DFT results

Q: What does DFT (r2SCAN) give for O6 Ti2 Zr1 in P1, no. 1?
A: The largest squared coupling factor of the longitudinal thickness mode is 0.4 %, the maximum longitudinal piezoelectric coefficient d_33 is 3.9 pC/N, the maximum longitudinal piezoelectric constant e_33 is 0.74 C/m², the maximum e31,f is 0.59 C/m², the maximum piezoelectric voltage constant g_33 is 10.6 mV m/N and the max. harvester FoM e31,f²/ε is 0.7 GPa.

Task: estimate the a symmetry test for piezoelectricity result for Br1 Ca2 Fe1 O3 in P4/nmm, no. 129.
Answer: largest squared coupling factor of the longitudinal thickness mode 0.0 %, maximum longitudinal piezoelectric coefficient d_33 0.0 pC/N, abs(d_33) 0.0 pC/N, maximum longitudinal piezoelectric constant e_33 0.00 C/m², maximum e31,f 0.00 C/m² and maximum piezoelectric voltage constant g_33 0.0 mV m/N

Task: estimate the r2SCAN+U, with PBEsol+U's ε∞ result for Co1 F6 Li1 Ni1 in P42nm, no. 102.
Answer: largest squared coupling factor of the longitudinal thickness mode 0.2 %, maximum piezoelectric voltage constant g_33 13.9 mV m/N, max. harvester FoM e31,f²/ε 0.0 GPa and highest piezoelectric coupling k² for thickness-shear vibration 0.0 %

Task: estimate the r2SCAN+U, with HSE06's ε∞ result for Ca2 Co1 O7 Si2 in P-421m, no. 113.
Answer: largest squared coupling factor of the longitudinal thickness mode 0.0 %, maximum piezoelectric voltage constant g_33 23.5 mV m/N, max. harvester FoM e31,f²/ε 0.5 GPa and highest piezoelectric coupling k² for thickness-shear vibration 1.0 %

Task: estimate the DFT (r2SCAN) result for zinc-blende MgSe in F-43m.
Answer: largest squared coupling factor of the longitudinal thickness mode 1.3 %, maximum longitudinal piezoelectric coefficient d_33 4.8 pC/N, maximum longitudinal piezoelectric constant e_33 0.25 C/m², maximum e31,f 0.22 C/m², maximum piezoelectric voltage constant g_33 79.5 mV m/N and max. harvester FoM e31,f²/ε 0.8 GPa

Q: What does r2SCAN, with HSE06's ε∞ give for gadolinium indate (GdInO3) in P63cm, no. 185?
A: The largest squared coupling factor of the longitudinal thickness mode is 0.0 %, the maximum piezoelectric voltage constant g_33 is 2.3 mV m/N, the max. harvester FoM e31,f²/ε is 0.0 GPa and the highest piezoelectric coupling k² for thickness-shear vibration is 0.0 %.